When Sc$_{3}$Te$_{4}$ (I4/mmm) is calculated with r2SCAN, the formation energy from the elements is -1.37 eV/atom.

We ran r2SCAN+rVV10 on In$_{23}$Se$_{28}$ (Cm) and found that its formation energy from the elements is -0.64 eV/atom.

When DyRe$_{2}$ (P6$_{3}$/mmc) is calculated with r2SCAN, the formation energy from the elements is -0.26 eV/atom.

We ran r2SCAN+U on sodium hexafluorochromate(III) (Na$_{3}$CrF$_{6}$) (P2$_{1}$/c) and found that its formation energy from the elements is -3.08 eV/atom.